SevenNet-0 (machine-learned potential) gives Y5Zn (P4/mmm, tetragonal) a lowest zone-center optical phonon frequency (negative if imaginary) of 29.07 cm^-1.
r2SCAN gives MgCd4Se5 (R3m) a lowest zone-center optical phonon frequency (negative if imaginary) of 24.85 cm^-1.
PBEsol gives V3CuN (Pm-3m, cubic) a lowest zone-center optical phonon frequency (negative if imaginary) of 176.7 cm^-1.
HSE06 predicts that CaMgAl (Imma, orthorhombic) has a lowest zone-center optical phonon frequency (negative if imaginary) of 129.1 cm^-1.
PET-MAD-S 1.6 (machine-learned potential) gives ScCuSi (P6_3/mmc, hexagonal) (+1.6% biaxial strain in the (0001) plane, other dimensions held) a lowest zone-center optical phonon frequency (negative if imaginary) of -118.9 cm^-1.
r2SCAN predicts that Co2SbAsS2 (P2_1, monoclinic) (+2% uniaxial strain along [001]) has a lowest zone-center optical phonon frequency (negative if imaginary) of 127.3 cm^-1.
PBEsol gives PdSn (P6_3/mmc, hexagonal) a lowest zone-center optical phonon frequency (negative if imaginary) of 110.2 cm^-1.
r²SCAN+D3(BJ) predicts that ordered Hf0.5Zr0.25Ti0.25Se2 (P3m1, trigonal) has a lowest zone-center optical phonon frequency (negative if imaginary) of 16.06 cm^-1.
r2SCAN gives Sr2OPo (P4/nmm, tetragonal) a lowest zone-center optical phonon frequency (negative if imaginary) of 40.43 cm^-1, an orientationally averaged electronic relative permittivity εr,∞ of 5.281 and an orientationally averaged refractive index in the long-wavelength limit of 2.298.
r²SCAN+D3(BJ)-ATM gives CsRb2MgBr5 (Immm) a lowest zone-center optical phonon frequency (negative if imaginary) of 40.37 cm^-1, an orientationally averaged electronic relative permittivity εr,∞ of 2.686 and an orientationally averaged refractive index in the long-wavelength limit of 1.639.
PET-OMat-S (machine-learned potential) gives ZrTaPt (P4/nmm) a lowest zone-center optical phonon frequency (negative if imaginary) of 59.47 cm^-1.
PBEsol gives NbRuCo2 (P4/mmm, tetragonal) (on the lattice of VRuCo2) a lowest zone-center optical phonon frequency (negative if imaginary) of 186.8 cm^-1.